Computed values

1. Cu2Se (No. 63): r²SCAN ΔEf -0.1 eV per atom; vs lab value: Cu2Se (phase not stated): formation enthalpy -59.4 kJ/mol (298 K)
2. LaMg2Ge2 (No. 164): LAK (remark: doubtful: it includes the strain energy of another functional's geometry) ΔEf -0.4 eV per atom
3. Ca3Hf3Ge2C2 (P-4m2): WC (remark: doubtful: it includes the strain energy of another functional's geometry) ΔEf -0.3 eV per atom
4. CdGa2S4 (No. 227): r²SCAN (remark: doubtful: it includes the strain energy of another functional's geometry) ΔEf -0.7 eV per atom
5. NaAuCl2 (No. 123): WC ΔEf -1.0 eV per atom
6. Ni2PdSn (Fm-3m): GGA-PBEsol ΔEf -0.3 eV per atom
7. Pb2NbSnO6 (No. 25): GGA-PBE ΔEf -1.7 eV per atom
8. Li2NbSbO6 (No. 146): LAK (remark: doubtful: it includes the strain energy of another functional's geometry) ΔEf -2.4 eV per atom
9. AgAu4Sn (No. 187): PET-OMat-S (machine-learned potential) ΔEf 0.0 eV per atom
10. YAl2 (Fd-3m): GGA-PBEsol ΔEf -0.6 eV per atom; vs lab value: formation enthalpy -151 kJ/mol (298 K)
11. VWO5 (No. 107): RPBE (remark: doubtful: it includes the strain energy of another functional's geometry) ΔEf -1.9 eV per atom
12. Mg6S5Te (No. 156): GGA-PBE ΔEf -1.3 eV per atom
13. HfSi3C2Ge2 (No. 156): PET-MAD-S 1.6 (machine-learned potential) ΔEf 0.1 eV per atom
14. LuPtIn2 (No. 123): GGA-PBEsol ΔEf -0.6 eV per atom
15. TiMo2Ni9 (No. 160): PET-OMat-S (machine-learned potential) ΔEf -0.2 eV per atom
16. RbH2PO4 (P21/m): r²SCAN ΔEf -1.9 eV per atom; vs lab value: RbH2PO4 (I-42d): formation enthalpy -1562.9 kJ/mol (298 K)
17. Nb3AlC2 (No. 194): RPBE (remark: doubtful: it includes the strain energy of another functional's geometry) ΔEf -0.6 eV per atom
18. GeY2S4 (No. 119): GGA-PBE (remark: doubtful: it includes the strain energy of another functional's geometry) ΔEf -1.5 eV per atom
19. FeNi2 (No. 139): AM05 ΔEf 0.0 eV per atom
20. NaCr2O4 (No. 74): GGA-PBEsol (remark: not the ground state) ΔEf -1.9 eV per atom
21. Ca2ZrTiO6 (I4/m): r2SCAN+rVV10 ΔEf -3.5 eV per atom
22. ZrMoPI (No. 25): LDA (remark: doubtful: it includes the strain energy of another functional's geometry) ΔEf -0.5 eV per atom
23. ordered W0.5Mo0.5S3 (No. 99): GGA-PBEsol (remark: doubtful: it relaxed to a cell whose proportions differ from the given one's by over 8%) ΔEf -0.1 eV per atom
24. YGe2SbTe5 (No. 156), P3m1 chemical order, 10% hetero-pairs: SevenNet-0 (machine-learned potential) (remark: doubtful: it includes the strain energy of another functional's geometry) ΔEf -0.5 eV per atom